{"compound": "orthorhombic LuSeBr", "space_group": "No. 59", "method": "DFT-HSE06", "calculated band gap [eV]": 3.12}
{"compound": "PtSBr", "space_group": "C2/m", "method": "HSE06+D3", "calculated band gap [eV]": 2.00}
{"compound": "tetragonal indium gallium aluminum antimonide (InGa2AlSb4)", "space_group": "No. 82", "method": "DFT-HSE06", "calculated band gap [eV]": 0.96}
{"compound": "orthorhombic potassium iron oxide (K4Fe2O3)", "space_group": "No. 40", "method": "DFT-r2SCAN", "calculated band gap [eV]": 1.17}
{"compound": "Mn2SeS", "space_group": "P-6m2", "method": "r2SCAN+rVV10", "calculated band gap [eV]": 0.98}
{"compound": "monoclinic gadolinium silver copper iodide (GdAgCuI5)", "space_group": "No. 4", "method": "DFT-r2SCAN", "calculated band gap [eV]": 1.57}
{"compound": "trigonal Ti2SeS3", "space_group": "No. 156", "method": "DFT-HSE06", "calculated band gap [eV]": 0.00}
{"compound": "cotunnite-type ZrO2", "space_group": "Pnma", "method": "r2SCAN+rVV10", "calculated band gap [eV]": 3.40, "experimental value": "ZrO2 (phase not stated): band gap = 5.6 eV"}
{"compound": "orthorhombic potassium lutetium titanium oxide (KLuTi2O6)", "space_group": "No. 26", "method": "r2SCAN+U", "calculated band gap [eV]": 3.13}
{"compound": "orthorhombic zirconium manganese cobalt phosphide (ZrMn2Co2P2)", "space_group": "No. 58", "method": "DFT-r2SCAN", "calculated band gap [eV]": 0.00}
{"compound": "tetragonal rubidium tetrachloromanganate(II) (Rb2MnCl4)", "space_group": "No. 139", "method": "DFT-HSE06", "calculated band gap [eV]": 5.32}
{"compound": "cubic Li-Mg-Hg compound Li3MgHg4", "space_group": "No. 229", "method": "DFT-r2SCAN", "calculated band gap [eV]": 0.00}